Computed values

Within PET-OMat-S (machine-learned potential), La3Bi6SbAs2 (C2/m) (+1% biaxial strain in the (010) plane) (remark: doubtful: it relaxed to a cell whose proportions differ from the given one's by over 8%; without LO-TO splitting) is found to have a highest Γ-point phonon frequency of 144 cm^-1.
AgInMg<sub>2</sub>Se<sub>4</sub> (I-42m) (+1.5% (100) biaxial strain) was studied in PET-OMat-S (machine-learned potential) (remark: without LO-TO splitting), where its highest Γ-point phonon frequency equals 264 cm^-1.
Within HSE06, AgCuSe<sub>4</sub>SiZn (I-4) (-1% (100) biaxial strain) (remark: without LO-TO splitting) is found to have a highest Γ-point phonon frequency of 416 cm^-1.
ordered AgSn<sub>0.5</sub>Ge<sub>0.5</sub>Br<sub>3</sub> (R3) (-4.5% uniaxial deformation along [0001], cell otherwise fixed) was studied in PET-MAD-S 1.6+D3(BJ) (machine-learned potential) (remark: without LO-TO splitting), where its highest Γ-point phonon frequency equals 182 cm^-1.